DFT results

Ag6 Au2 Mn1(100) surface (C2/m, no. 12), thickness t = 11.7 Å; PBEsol+DMFT; largest long-lived d-shell local moment in the paramagnetic state 3.896 μ_B; largest instantaneous d-shell magnetic moment 3.967 μ_B
Co1 Hf1 In1 Rh1 (I-4m2, no. 119), nickel-on-cobalt substitution, substituted fraction x = 1/8; PBEsol+DMFT; largest long-lived d-shell local moment in the paramagnetic state 0.716 μ_B; largest instantaneous d-shell magnetic moment 1.533 μ_B
Sn1 Ti1 Zr1(001) surface (I4/mmm, no. 139), thickness t = 7.8 Å; PBEsol+DMFT; largest long-lived d-shell local moment in the paramagnetic state 0.510 μ_B; largest instantaneous d-shell magnetic moment 1.698 μ_B; quasiparticle mass enhancement factor m*/m_b 1.287
MgLa2VO6 (R-3); PBEsol+DMFT; largest long-lived d-shell local moment in the paramagnetic state 0.968 μ_B; largest instantaneous d-shell magnetic moment 1.519 μ_B
Al3 Mn1 S8 Zn2 (R-3m, no. 166); PBEsol+DMFT; largest long-lived d-shell local moment in the paramagnetic state 3.896 μ_B; largest instantaneous d-shell magnetic moment 4.026 μ_B
Al1 Ni5 Se2, freestanding sheet; PBEsol+DMFT; largest long-lived d-shell local moment in the paramagnetic state 0.059 μ_B; largest instantaneous d-shell magnetic moment 0.977 μ_B
Au1 Ni3 Sb8(0001) surface (R-3, no. 148), thickness t = 7.3 Å; PBEsol+DMFT; largest long-lived d-shell local moment in the paramagnetic state 0.087 μ_B; largest instantaneous d-shell magnetic moment 0.975 μ_B
C5 Mo1 Si2 Ta2 (P3m1, no. 156); PBEsol+DMFT; largest long-lived d-shell local moment in the paramagnetic state 0.238 μ_B; largest instantaneous d-shell magnetic moment 1.749 μ_B
Ba2FeTaO6 (P4/mmm), neutral O interstitial, 30-atom cell; PBEsol+DMFT (remark: not the ground state); largest long-lived d-shell local moment in the paramagnetic state 4.681 μ_B; largest instantaneous d-shell magnetic moment 4.710 μ_B
Al6 Co2 Ni3 Ru1 (I4mm, no. 107), neutral aluminum-site vacancy (site 2 of 3), simulation box of 24 atoms; PBEsol+DMFT; largest long-lived d-shell local moment in the paramagnetic state 0.303 μ_B; largest instantaneous d-shell magnetic moment 1.376 μ_B
Al3 Co1 Sc4 (P4/mmm, no. 123); PBEsol+DMFT; largest long-lived d-shell local moment in the paramagnetic state 0.490 μ_B; largest instantaneous d-shell magnetic moment 1.514 μ_B
MnNi4Si2Ge4 (I-42m); PBEsol+DMFT; largest long-lived d-shell local moment in the paramagnetic state 3.766 μ_B; largest instantaneous d-shell magnetic moment 3.876 μ_B
Al1 Au1 Ti1 (I4mm, no. 107); PBEsol+DMFT; largest long-lived d-shell local moment in the paramagnetic state 0.217 μ_B; largest instantaneous d-shell magnetic moment 1.663 μ_B; quasiparticle mass enhancement factor m*/m_b 1.218
C1 Fe7 In1 N1 (F-43m, no. 216); PBEsol+DMFT; largest long-lived d-shell local moment in the paramagnetic state 2.857 μ_B; largest instantaneous d-shell magnetic moment 2.988 μ_B
Ag8 Ni1 (I4/mmm, no. 139), neutral interstitial hydrogen, simulation box of 27 atoms; PBEsol+DMFT; largest long-lived d-shell local moment in the paramagnetic state 0.456 μ_B; largest instantaneous d-shell magnetic moment 0.985 μ_B
Mn1 Pt2 Ta1 (P4/mmm, no. 123), hafnium-on-tantalum substitution, substituted fraction x = 1/8; PBEsol+DMFT; largest long-lived d-shell local moment in the paramagnetic state 2.289 μ_B; largest instantaneous d-shell magnetic moment 2.847 μ_B